BaCoOS (space group No. 63); r2SCAN meta-GGA; average on-site force constant of Ba: 83 N/m; average on-site force constant of Co: 163 N/m; average on-site force constant of O: 120 N/m; average on-site force constant of S: 114 N/m
Pd3Ga7 (space group No. 229), electron transport; r²SCAN + spin-orbit coupling (remark: The undoped crystal's own electrons and holes change the coefficient by 10 μV/K or more up to 10²¹ per cm³ at 300 K, up to 10²¹ at 600 K and up to 10²¹ at 900 K, and the second set's often at heavier doping and lower temperature too. Those values, of which some even have their sign reversed, hang on the overlap, and on giving electrons and holes the same relaxation time. HSE06 gives these bands no gap); thermopower at 600 K for a doping level of 1e+18 cm⁻³: 3 μV/K; thermopower at 600 K for a doping level of 1e+19 cm⁻³: 3 μV/K; thermopower at 600 K for a doping level of 1e+20 cm⁻³: 3 μV/K; thermopower at 600 K for a doping level of 1e+21 cm⁻³: 5 μV/K
Cu2SiSe3 (space group No. 36), electron transport; HSE06 + spin-orbit coupling; thermopower at 900 K for a doping level of 1e+18 cm⁻³: -656 μV/K; thermopower at 900 K for a doping level of 1e+19 cm⁻³: -458 μV/K; thermopower at 900 K for a doping level of 1e+20 cm⁻³: -270 μV/K; thermopower at 900 K for a doping level of 1e+21 cm⁻³: -109 μV/K
Cu2GaAlS4 (space group I-42m), at 300 K; r2SCAN meta-GGA; frequency ω at which the normalized cumulative κ_L reaches 50%: 38 cm⁻¹; frequency ω at which the normalized cumulative κ_L reaches 90%: 86 cm⁻¹
HgInAsSe (space group No. 160); r²SCAN + spin-orbit coupling (remark: The undoped crystal's own electrons and holes change the coefficient by 10 μV/K or more up to 10¹⁹ per cm³ at 300 K, up to 10¹⁹ at 600 K and up to 10²⁰ at 900 K, and the second set's often at heavier doping and lower temperature too. Those values, of which some even have their sign reversed, hang on the gap, and on giving electrons and holes the same relaxation time. r2SCAN can close a real gap); Seebeck coefficient S_a of the undoped material at 300 K: -59 μV/K; Seebeck coefficient S_a of the undoped material at 600 K: -48 μV/K; Seebeck coefficient S_a of the undoped material at 900 K: -38 μV/K; intrinsic S_cc(300 K): -104 μV/K; intrinsic S_cc(600 K): -94 μV/K; intrinsic S_cc(900 K): -84 μV/K
L12 ScGa3; r2SCAN meta-GGA; critical temperature for superconductivity with Coulomb parameter μ* = 0.10: 3.6 K; critical temperature for superconductivity with Coulomb parameter μ* = 0.16: 1.4 K
chalcopyrite BeSiN2 (space group No. 122), electron transport; r²SCAN + spin-orbit coupling; thermopower at 300 K for a doping level of 1e+18 cm⁻³: -390 μV/K; thermopower at 300 K for a doping level of 1e+19 cm⁻³: -210 μV/K; thermopower at 300 K for a doping level of 1e+20 cm⁻³: -97 μV/K; thermopower at 300 K for a doping level of 1e+21 cm⁻³: -25 μV/K
ScIn(AsO4)2 (space group No. 119); r2SCAN meta-GGA; wavenumber of the most intense infrared band: 780 cm⁻¹; maximum IR mode intensity: 3362 km/mol; sum of infrared (IR) band intensities: 8721 km/mol; maximum polar LO phonon wavenumber: 938 cm⁻¹
Ba2SnSbAs (space group P21/m); HSE06 + spin-orbit coupling; undoped electrical conductivity over relaxation time along the best-conducting direction at 300 K: 0.012 ×10¹⁸ per Ω m s; undoped electrical conductivity over relaxation time along the best-conducting direction at 600 K: 0.50 ×10¹⁸ per Ω m s; undoped electrical conductivity over relaxation time along the best-conducting direction at 900 K: 2.2 ×10¹⁸ per Ω m s; intrinsic conductivity per relaxation time σ/τ at 300 K along the second most conductive axis: 0.0043 ×10¹⁸ per Ω m s; intrinsic conductivity per relaxation time σ/τ at 600 K along the second most conductive axis: 0.16 ×10¹⁸ per Ω m s; intrinsic conductivity per relaxation time σ/τ at 900 K along the second most conductive axis: 0.63 ×10¹⁸ per Ω m s
HgAl2Te4 (space group I-4), holes; HSE06 + spin-orbit coupling; thermopower at 300 K for a doping level of 1e+18 cm⁻³: 393 μV/K; thermopower at 300 K for a doping level of 1e+19 cm⁻³: 221 μV/K; thermopower at 300 K for a doping level of 1e+20 cm⁻³: 123 μV/K; thermopower at 300 K for a doping level of 1e+21 cm⁻³: 48 μV/K
pyrochlore Nd2Pt2O7; r2SCAN meta-GGA (remark: 4f levels left out); calculated minimum direct band gap: 1.80 eV; calculated electronic band gap E_g with SOC included: 1.31 eV; calculated direct band gap with SOC: 1.51 eV
X1-Lu2SiO5; r2SCAN meta-GGA; static k value: 11